DFT results

r2SCAN ΔSCF on r2SCAN+rVV10 geometries predicts that a surface As atom (bonded to 3 Ga, and to Al of the adsorbate; 0.2 Å below the adsorbate-free surface's top heavy atom) beside intact adsorbed AlMe2(OiPr) on clean GaAs(110) slab (coverage 0.74 per nm²) (remark: its lab check passed, but had no case like this) has an As 3d5/2 CLS relative to the substrate component of 0.12 eV, an As 3d5/2 CLS in the initial-state approximation, relative to the substrate peak of -0.04 eV and an As 3d5/2 XPS shift due to final-state effects, measured from the substrate's own peak of 0.16 eV.
HSE06 ΔSCF on r2SCAN+rVV10 geometries predicts that an As atom (bonded to 3 H, and to Ga of the surface) of intact adsorbed AsH3 on bare In0.5Ga0.5As(110) (coverage 0.69 per nm²) (remark: its lab check passed, but had no case like this; the alloy is an ordered stand-in) has an As 3d5/2 CLS relative to the substrate component of 2.50 eV.
RPBE ΔSCF on r2SCAN+rVV10 geometries gives an As atom (bonded to 3 H, and to Cu of the surface) of intact adsorbed AsH3 on clean Cu(100) (coverage 0.99 per nm²) (remark: not checked against measurements) a shift in As 3d5/2 core ionisation energy (binding energy plus adsorbate-free surface work function) relative to arsenic attached to 3 H in AsH₃ gas of -1.77 eV.